With DFT (PBE), we obtain for MnHfTaO6 (Fdd2, orthorhombic) a largest atom-resolved magnetic moment of 3.21 Bohr magnetons, a μ_0M of 0.00 T and an energy of the lowest non-ferromagnetic order relative to the ferromagnetic state of -5 meV per magnetic atom.
Calculations on Co2NiB3 (Cmcm, orthorhombic) with DFT (r2SCAN) (remark: the magnetic order is undecided) yield a largest atom-resolved magnetic moment of 0.39 Bohr magnetons, a μ_0M of 0.00 T, a magnitude of the spin polarisation of the Fermi-level density of states of 0.0 % and an energy of the lowest non-ferromagnetic order relative to the ferromagnetic state of -3 meV per magnetic atom.
With DFT (r2SCAN), we obtain for Fe2PtGe (I-4m2, tetragonal) a largest atom-resolved magnetic moment of 3.00 Bohr magnetons, a μ_0M of 1.26 T, a magnitude of the spin polarisation of the Fermi-level density of states of 9 % and an energy of the lowest non-ferromagnetic order relative to the ferromagnetic state of 87.8 meV per magnetic atom.
With r²SCAN+U, we obtain for Li2CrCl4 (Cmmm) a largest atom-resolved magnetic moment of 3.47 Bohr magnetons, a μ_0M of 0.00 T and an energy of the lowest non-ferromagnetic order relative to the ferromagnetic state of -10 meV per magnetic atom.
Calculations on Mn2OSe (I-42d, tetragonal) with DFT (r2SCAN) yield a largest atom-resolved magnetic moment of 3.81 Bohr magnetons, a μ_0M of 0.00 T and an energy of the lowest non-ferromagnetic order relative to the ferromagnetic state of -232.5 meV per magnetic atom.
Calculations on TaF3 (P-1, triclinic) with r²SCAN+rVV10 yield a largest atom-resolved magnetic moment of 0.33 Bohr magnetons and a μ_0M of 0.00 T.
Calculations on Hg4F9 (P-42m) with DFT (r2SCAN) yield a largest atom-resolved magnetic moment of 0.39 Bohr magnetons, a μ_0M of 0.07 T, a magnitude of the spin polarisation of the Fermi-level density of states of 100 % and an energy of the lowest non-ferromagnetic order relative to the ferromagnetic state of 33 meV per magnetic atom.
With r²SCAN+U, we obtain for Na2WTcO6 (C2/m, monoclinic) a largest atom-resolved magnetic moment of 1.49 Bohr magnetons, a μ_0M of 0.00 T and an energy of the lowest non-ferromagnetic order relative to the ferromagnetic state of -155 meV per magnetic atom.